DFT results

## TiO2-II [Pbcn], Sb substituting for Ti, 1 in 16
GGA-PBEsol results
lattice constant a: 4.551 Å
lattice constant b: 5.511 Å
lattice constant c: 4.908 Å
mean distance from the doped site to its 6 nearest neighbours: 2.013 Å
change in volume per atom: 1.184 %

## WB, (100)-oriented slab, about 10 Å thick
SG4 results
density of states within about 0.2 eV of the Fermi level: 0.434 states/eV per atom

## Zn2STe [Cm, No. 8], neutral vacant Zn site (Va_Zn) (site 5 of 6), 36-atom cell, from the pure elements
DFT-LDA results
remark: doubtful: it includes the strain energy of another functional's geometry
defect formation energy: 2.87 eV

## Zr8N2O3 [C2/m, No. 12]
r2SCAN meta-GGA results
shortest distance between two atoms: 2.209 Å

## Hf6TeS [I222, No. 23]
GGA-PBEsol results
volume: 19.9 Å³/atom

## Li6AsSb [P-6m2, No. 187]
SevenNet-0 (machine-learned potential) results
energy of formation: -0.64 eV/atom

## FeMnSi2(100) slab [P2_1, No. 4], 13.3 Å film
vdW-DF2 results
net moment: 0.43 μB/atom

## AuSrP(100) slab [I4_1md, No. 109], 6.4 Å film
r2SCAN meta-GGA results
remark: doubtful
work function: 3.48 eV

## InNbTi2 [Fm-3m, No. 225]
MS-PBEl results
density of states within about 0.2 eV of the Fermi level: 0.845 states/eV per atom
mean Fermi velocity: 3.688 10⁵ m/s

## Al3Pt2La [P6/mmm, No. 191], neutral vacant La site (Va_La), 36-atom cell, from the pure elements
MACE-MPA-0 (machine-learned potential) results
defect formation energy: 3.91 eV

## Sr4Pd4Au4As4BiSb3 [I4mm, No. 107]
rVV10 results
remark: doubtful: it includes the strain energy of another functional's geometry
energy of mixing from SrPdAuAsSb and SrPdAuAsBi in the P4/nmm structure: -1.946 meV/atom

## SnS [Cmc2_1, No. 36], two-dimensional crystal, 5 layers
r2SCAN meta-GGA results
electron affinity: 3.44 eV
measured: SnS (Pnma): electron affinity 3.65 eV (single crystal, 300 K, XPS and IPES)

## W4Sn2TeS7Se4 [P1], middle pair
r2SCAN+rVV10 results
remark: doubtful: the reference from which the result counts may be unsound
interaction energy of the pair (negative for attraction): 0.260 eV

## Pd13Te3 [Fd-3m, No. 227], Cu dopant on a Pd site (Cu_Pd) (next to 1 Te), 1 in 26
HSE06 hybrid DFT results
density of states within about 0.4 eV of the Fermi level: 0.418 states/eV per atom

## BaTaRhO6 [P312]
r2SCAN meta-GGA results
largest spin moment on one atom: 1.002 μB

## In4AgMg5(110) slab [P4/mmm, No. 123], 4.6 Å film
GGA-PBEsol results
surface energy: 0.71 J/m2